crystal, space group, case, functional, remark, workfunction [eV]
NiMg2Si(11-20), "P63/mmc, no. 194", 6.1 Å thick film, HISS, -, 4.0
Cu8Se(100), "I4/mmm, no. 139", 11.7 Å thick film, PBEsol, "doubtful: the cells may differ in a second way, such as a distortion that only some of them made, so their differences needn't come from the stated change", 4.9
PtRu2Ti3(110), "P4/mmm, no. 123", 6.6 Å thick film, HSE06, -, 4.5
Y3Ru2Zn, P4/mmm, "(101) surface, 12.9 Å film", HISS, -, 3.4
La4Ca3, -, "(101) surface slab, thickness ≈ 11 Å, indexed as {771} in the underlying cubic cell, Sr substituted for the outermost Ca", BLYP, -, 1.3
In4ZrSc5(101), "P4/mmm, no. 123", 9.7 Å thick film, r2SCAN+SOC, -, 3.5
Sn4Au2PdCo(010), "C2/m, no. 12", 6.2 Å thick film, PBEsol, -, 4.4
MoTi4C4(001), "I4/m, no. 87", 4.3 Å thick film, r2SCAN, -, 3.8
Al3CuY2(10-10), "P63/mmc, no. 194", 4.8 Å thick film, r2SCAN+D3(BJ)-ATM, -, 3.1
Ag2Au5Pd2(100), "C2/m, no. 12", 8.5 Å thick film, HSE06, doubtful, 4.8
Au5Ti3(110), "P4/mmm, no. 123", 4.8 Å thick film, PBEsol+SOC, doubtful, 4.7
Cu2SiTe3, Imm2, "(100) surface, 6.3 Å film", vdW-DF3-opt1, -, 5.2
AuRa2O3(001), "Immm, no. 71", 13.4 Å thick film, PBEsol, -, 1.5
TaSiP, -, "(100) surface slab, slab thickness of about 8 Å, surface indexed in the ordered cell", PBEsol, -, 4.7
Cu5Ni(10-10), "P-3m1, no. 164", 4.3 Å thick film, HISS, doubtful, 4.4
SnAuPd4(100), "C2/m, no. 12", 12.5 Å thick film, r2SCAN+SOC, -, 4.4